Compound, Symmetry, Case, Method, Remark, Result
Cu, Fm-3m, "cleavage through a sheet of S on Cu sites in the (111) plane, 18.09 S per nm² or 1 per primitive cell of the plane, neutral cell, cut between atomic planes 2.06 Å apart, with S on the relaxed surface after cleaving", DFT (r2SCAN), -, electron work function (of the face with S) 5.2 eV
(320) Si2W surface, -, "C11b-type, unreconstructed (110)-vicinal surface", RPBE on rescaled PBEsol geometries, not checked against measurements, electron work function 4.3 eV
NTi, Fm-3m, "cleavage through a sheet of B on N sites in the (100) plane, 2.79 B/nm² (1 per 4 in-plane primitive cells), charge-neutral cell, cleavage between planes 2.12 Å apart, Ti and N outermost on both faces, B on the relaxed post-cleavage surface", DFT (r2SCAN), -, electron work function (of the face with B) 3.4 eV
CuAl2, I4/mcm, "(100) surface, C16 structure, 18.0 Å slab, relaxed in the 1×1 cell, a cut that shares one atomic plane's atoms between the two sides, with Al outermost on both sides", DFT (r2SCAN), -, electron work function (the lower of its 2 distinct values) 4.1 eV; electron work function (the higher of its 2 distinct values) 4.3 eV